When Co1 K1 Os1 P2 in I-4m2 is calculated with DFT-r2SCAN, the electrons per atom (filled shells, K 3p) is 6.0, the band centre from the Fermi level (filled shells, K 3p) is -14.73 eV, the electrons per atom (filled shells, Co 3d) is 8.0, the band centre from the Fermi level (filled shells, Co 3d) is -1.68 eV, the electrons per atom (filled shells, Os 5d) is 7.2 and the band centre from the Fermi level (filled shells, Os 5d) is -3.40 eV.
When Rh6 Sc1 W1 in P4/mmm is calculated with DFT-r2SCAN, the wavelength (dip in reflectance) is 460 nm and the reflectance (dip in reflectance) is 62 %.
When Au1 Ca1 In6 in P4/mmm is calculated with DFT-r2SCAN, the states at the Fermi level per eV per atom of its element (Ca 3d) is 0.19, the states at the Fermi level per eV per atom of its element (Au 5d) is 0.048, the states at the Fermi level per eV per atom of its element (In 5s) is 0.075 and the states at the Fermi level per eV per atom of its element (In 5p) is 0.24.
When La1 Na3 P2 in P-3m1 is calculated with DFT-r2SCAN, the nearest neighbours (Na–P) is 2.78 Å, the nearest neighbours (Na–Na) is 2.91 Å and the nearest neighbours (La–P) is 3.15 Å.
We ran DFT-r2SCAN on Y3NiAl5 in P-62m and found that its formation energy is -0.60 eV per atom.
We ran DFT-r2SCAN on Mn2 Pd1 Ti3 in P4/mmm and found that its mean Bader basin volume (Ti) is 10.0 Å³, its mean Bader basin volume (Mn) is 16.4 Å³ and its mean Bader basin volume (Pd) is 20.1 Å³.
When CoAu2Sn6 in P21/c is calculated with DFT-r2SCAN, the theoretical band gap is 0.00 eV.
When cubic double perovskite Sr2MgTeO6 is calculated with DFT-r2SCAN, the formation energy is -2.54 eV per atom.
We ran DFT-r2SCAN on Li2MgPb in Fm-3m and found that its colour CIELAB (L*) is 87, its colour CIELAB (a*) is -8, its colour CIELAB (b*) is -2 and its colour CIELAB (C*) is 8.
When BaAu2GeS4 in C2221 is calculated with DFT-r2SCAN, the volume is 24.9 Å³ per atom.
We ran r2SCAN+U on Cr5 O18 Sr9 in Cmc21 and found that its electrons per atom (filled shells, Cr 3d) is 4.0, its band centre from the valence band top (filled shells, Cr 3d) is -3.31 eV, its electrons per atom (filled shells, O 2p) is 5.1 and its band centre from the valence band top (filled shells, O 2p) is -3.32 eV.
We ran r2SCAN+rVV10 on Y6Sn2AsTe3 in C2/m and found that its mean Bader basin volume (Y) is 17.0 Å³, its mean Bader basin volume (Sn) is 41.4 Å³, its mean Bader basin volume (As) is 35.8 Å³ and its mean Bader basin volume (Te) is 41.6 Å³.
When Ni5 Sb3 Sr1 in Cmcm is calculated with DFT-r2SCAN, the electrons per atom (filled shells, Ni 3d) is 9.0, the band centre from the Fermi level (filled shells, Ni 3d) is -1.88 eV, the electrons per atom (filled shells, Sb 5s) is 1.6, the band centre from the Fermi level (filled shells, Sb 5s) is -10.41 eV, the electrons per atom (filled shells, Sb 5p) is 3.9 and the band centre from the Fermi level (filled shells, Sb 5p) is -4.07 eV.
When Ag1 O8 Rh1 S2 in C2/m is calculated with DFT-r2SCAN, the mean Bader charge (Ag) is 0.83 e, the mean Bader charge (Rh) is 1.56 e, the mean Bader charge (S) is 4.04 e and the mean Bader charge (O) is -1.31 e.
We ran r2SCAN with spin–orbit coupling on K5InMo4O16 in C2/c and found that its valence spin splitting is 0.00 meV, its valence spin splitting coefficient α is 0.00 eV Å, its conduction spin splitting is 0.00 meV and its conduction spin splitting coefficient α is 0.00 eV Å.
When C30H24N4 in P-1 is calculated with r2SCAN+rVV10, the distance to the next valence band is 0.76 eV.
We ran DFT-r2SCAN on Ag2 O1 in Cmcm and found that its field gradient Vzz (O) is -2.53 ×10²¹ V/m², its field gradient's asymmetry (O) is 0.28, its quadrupole coupling size (O) is 1.57 MHz and its highest NQR line (O) is 0.463 MHz.
When Ag2 Al1 Ca6 in Fmmm is calculated with DFT-r2SCAN, the daylight through a 10 nm film is 59 %, the width of hyperbolic range is 0.00 eV and the mean interband ε2 from 800 to 2500 nm is 33.
When Cu1 F6 Ga1 Zn1 in P-31c is calculated with DFT-r2SCAN, the mean Bader charge (Cu) is 0.88 e, the mean Bader charge (Zn) is 1.51 e, the mean Bader charge (Ga) is 2.18 e and the mean Bader charge (F) is -0.76 e.
We ran DFT-r2SCAN on HfRhGe2 in Pbam and found that its interband ε2 (0.5 eV) is 70, its interband ε2 (0.75 eV) is 39, its interband ε2 (1 eV) is 35, its interband ε2 (1.25 eV) is 28, its interband ε2 (1.5 eV) is 21 and its interband ε2 (2 eV) is 19.
We ran r2SCAN+rVV10 on Cs4 I5 Tl1 in I4 and found that its band centre from the valence band top (filled shells, I 5p) is -0.78 eV.
When F3 Li3 Ni1 O1 in P4/mmm is calculated with r2SCAN+U shifted to the HSE06 gap, the onset of direct absorption at 1 per μm is 5.02 eV, the theoretical onset above band gap is 0.41 eV, the onset of direct absorption at 10 per μm is 5.26 eV, the direct absorption at 589 nm is 0.00 per μm and the efficiency of an ideal solar cell 0.5 μm thick by direct absorption is 0.0 %.
When YCrCl6 in C2 is calculated with r2SCAN+U+rVV10, the mean spins with what they induce (Cr) is 3 μB.
When Bi4 Ca3 Cu2 Zn2 in P-3m1 is calculated with r2SCAN+rVV10, the quadrupole coupling size (Zn) is 0.635 MHz and the highest NQR line (Zn) is 0.190 MHz.
When C4H8CuN4O8 in C2/c is calculated with r2SCAN+rVV10, the elastic constant (C46) is 7.1 GPa.
When Ga2 Mn1 Ni1 Rh4 in P4/mmm is calculated with DFT-r2SCAN, the nearest neighbours (Ni–Rh) is 2.57 Å, the nearest neighbours (Rh–Ga) is 2.57 Å and the nearest neighbours (Mn–Rh) is 2.61 Å.
When V4Ir2CN in P-3m1 is calculated with DFT-r2SCAN, the electrons per atom (filled shells, V 3d) is 3.8, the band centre from the Fermi level (filled shells, V 3d) is -2.91 eV, the electrons per atom (filled shells, Ir 5d) is 7.9, the band centre from the Fermi level (filled shells, Ir 5d) is -3.55 eV, the electrons per atom (filled shells, C 2p) is 3.3 and the band centre from the Fermi level (filled shells, C 2p) is -4.78 eV.
We ran DFT-r2SCAN on As2 Au1 Sm1 in Cmce and found that its states at the Fermi level is 0.15 per eV per atom.
When LiScOSe in I-4m2 is calculated with DFT-r2SCAN, the energy above hull is 89 meV/atom, the cohesive energy is 5.23 eV/atom and the density is 3.72 g/cm³.
When Ba1 Ni4 Si12 in Im-3 is calculated with DFT-r2SCAN, the mean Bader charge (Ba) is 1.13 e, the mean Bader charge (Ni) is -0.81 e and the mean Bader charge (Si) is 0.18 e.
When Dy3 Li4 Te8 Tm1 in R-3m is calculated with r2SCAN+rVV10, the electron mass (in the ab plane) is 0.38 m_e and the electron mass (along c) is 0.52 m_e.
We ran DFT-r2SCAN on Ca5 Ga2 In2 in Cmce and found that its permittivity at 633 nm (ε1) is -2.5 and its permittivity at 633 nm (ε2) is 15.